DFT results

A neutral He interstitial in Pt3Pd13 (space group Amm2) (32-atom cell, Pd-rich) was studied in DFT (PBEsol), where its formation energy equals 3.86 eV.
Neutral Se_Pb (site 5 of 5) in Mg₂Pb₅S₅Se₂ (space group Cm) (42-atom supercell, referenced to the pure elements) was studied in PET-OMat-S (machine-learned potential), where its formation energy equals 2.20 eV.
Within hybrid DFT (HSE06), neutral Mg_Cd (next to 4 Te) in ordered Mg₀.₅Cd₀.₅Se₀.₂₅Te₀.₇₅ (space group C2) (32-atom supercell, referenced to the pure elements) (remark: doubtful: it includes the strain energy of another functional's geometry) is found to have a formation energy of -0.91 eV.
Neutral S_Se in CaAl₂S₂Se₂ (space group Cccm) (56-atom supercell, referenced to the pure elements) was studied in DFT (r2SCAN), where its formation energy equals -0.41 eV.
Neutral V_Sb (site 2 of 2) in ordered Ga₀.₅Al₀.₅Sb (space group C222) (24-atom supercell, referenced to the pure elements) was studied in PET-OMat-S (machine-learned potential), where its formation energy equals 2.84 eV.
Within DFT (PBEsol), a neutral Bi vacancy in KCu2BiCl6 (space group R-3) (40-atom cell, from the pure elements) is found to have a formation energy of 1.89 eV.
Neutral Liᵢ in Ba₂SrNBi (space group P4/mmm) (30-atom supercell, referenced to the pure elements) was studied in hybrid DFT (HSE06) (remark: doubtful: it includes the strain energy of another functional's geometry), where its formation energy equals 1.02 eV.
Within hybrid DFT (HSE06), neutral Ga_Al (next to 2 P and 2 Sb) in ordered Ga₀.₆Al₀.₄P₀.₈Sb₀.₂ (space group Imm2) (50-atom supercell, referenced to the pure elements) is found to have a formation energy of 0.24 eV.